compound & symmetry & functional & result \\
\hline
MgTaN₂ & P4/mmm & DFT (r2SCAN) & elastic stiffness constant C11 487 GPa; elastic stiffness constant C12 181 GPa; elastic stiffness constant C13 127 GPa; elastic stiffness constant C33 659 GPa; elastic stiffness constant C44 206 GPa; elastic stiffness constant C66 205 GPa \\
YZr4Zn5 & P4/mmm & DFT (r2SCAN) & elastic stiffness constant C11 139 GPa; elastic stiffness constant C12 80.8 GPa; elastic stiffness constant C13 84.0 GPa; elastic stiffness constant C33 140 GPa; elastic stiffness constant C44 69.9 GPa; elastic stiffness constant C66 70.8 GPa \\
BaPt(PO₄)₂ & C2/m & DFT (r2SCAN) & elastic stiffness constant C11 104 GPa; elastic stiffness constant C12 43.3 GPa; elastic stiffness constant C13 28.3 GPa; elastic stiffness constant C22 213 GPa; elastic stiffness constant C23 87.1 GPa; elastic stiffness constant C33 133 GPa \\
Sr(NO₂)₂·H₂O & P2₁ & DFT (r2SCAN) & elastic stiffness constant C46 -1.0 GPa \\
Sr₂Mg₂Zn₁₅ & R-3m & DFT (r2SCAN) & elastic stiffness constant C11 129 GPa; elastic stiffness constant C12 39.8 GPa; elastic stiffness constant C13 34.4 GPa; elastic stiffness constant C33 121 GPa; elastic stiffness constant C44 36.5 GPa; elastic stiffness constant C14 -4.3 GPa \\
La₄Rh₂Au & I-42d & DFT (r2SCAN) & elastic stiffness constant C11 86.6 GPa; elastic stiffness constant C12 40.5 GPa; elastic stiffness constant C13 43.5 GPa; elastic stiffness constant C33 84.1 GPa; elastic stiffness constant C44 8.4 GPa; elastic stiffness constant C66 6.5 GPa \\
Mg₂In₃Ga₄ & P-1 & DFT (r2SCAN) & elastic stiffness constant C45 2.5 GPa; elastic stiffness constant C46 -3.8 GPa; elastic stiffness constant C56 -2.3 GPa \\
VWP₂ & P-3m1 & DFT (r2SCAN) & elastic stiffness constant C11 333 GPa; elastic stiffness constant C12 106 GPa; elastic stiffness constant C13 159 GPa; elastic stiffness constant C33 467 GPa; elastic stiffness constant C44 241 GPa; elastic stiffness constant C14 6.1 GPa \\
Zn₂InGaO₅ & Cm & DFT (r2SCAN) & elastic stiffness constant C44 61.7 GPa; elastic stiffness constant C55 60.3 GPa; elastic stiffness constant C66 54.2 GPa; elastic stiffness constant C15 0.6 GPa; elastic stiffness constant C25 0.4 GPa; elastic stiffness constant C35 0.7 GPa \\
Ca2Pd2Zn15 & R-3m & DFT (r2SCAN) & elastic stiffness constant C11 156 GPa; elastic stiffness constant C12 57.0 GPa; elastic stiffness constant C13 48.6 GPa; elastic stiffness constant C33 157 GPa; elastic stiffness constant C44 34.6 GPa; elastic stiffness constant C14 -1.5 GPa \\
C₆H₁₅NO₂ & P-1 & r²SCAN+rVV10 & elastic stiffness constant C45 -1.7 GPa; elastic stiffness constant C46 0.7 GPa; elastic stiffness constant C56 3.3 GPa \\
Mg₂Ge & P-62m & DFT (r2SCAN) & elastic stiffness constant C11 116 GPa; elastic stiffness constant C12 35.7 GPa; elastic stiffness constant C13 27.6 GPa; elastic stiffness constant C33 114 GPa; elastic stiffness constant C44 27.9 GPa \\